## AmNa$_3$F$_8$ (I4/mmm, No. 139)
r2SCAN results
saturation magnetization: 0.30 T

## La$_6$CP$_2$S$_3$ (C2/m, No. 12)
r2SCAN+rVV10 results
density of states at the Fermi level: 0.31 per eV per atom

## PdPtGe2 (P-3m1)
r2SCAN results
minimum platinum–germanium bond distance d$_{min}$: 2.57 Å
minimum palladium–germanium bond distance d$_{min}$: 2.60 Å

## Pt8B2P (C2/m)
r2SCAN results
interband contribution to ε$_2$ at 0.5 eV: 79
interband contribution to ε$_2$ at 0.75 eV: 62
interband contribution to ε$_2$ at 1 eV: 46
interband contribution to ε$_2$ at 1.25 eV: 33
interband contribution to ε$_2$ at 1.5 eV: 25
interband contribution to ε$_2$ at 2 eV: 22

## MgY$_2$Si$_2$ (P4/mbm, No. 127)
r2SCAN results
mean Bader effective charge Q$_B$ of Y: 1.52 e
mean Bader effective charge Q$_B$ of Mg: 0.97 e
mean Bader effective charge Q$_B$ of Si: -2.01 e

## GaPd$_6$Ba$_2$Si (C2/m, No. 12)
r2SCAN results
formation energy per atom: -0.69 eV/atom

## Sc$_3$Li$_3$GeS$_8$ (R$\bar{3}$m, No. 166)
r2SCAN results
m$_e$* (DOS): 0.32 mₑ
N$_c$ at 300 K: 4.5e+18 cm^-3
ΔE to next CB: 1.69 eV
valence-band hole effective mass: 0.73 mₑ
m$_{dh}$*: 2.3 mₑ
hole effective density of states (Nv) at 300 K: 9e+19 cm^-3

## SnHg$_2$Cs$_3$Br$_9$ (P$\bar{3}$m1, No. 164)
r2SCAN+rVV10 results
orbital-resolved DOS at E$_F$ for Hg 5d (eV⁻¹ per Hg atom): 0.018
orbital-resolved DOS at E$_F$ for Sn 5s (eV⁻¹ per Sn atom): 0.22
orbital-resolved DOS at E$_F$ for Sn 5p (eV⁻¹ per Sn atom): 0.031
orbital-resolved DOS at E$_F$ for Br 4p (eV⁻¹ per Br atom): 0.060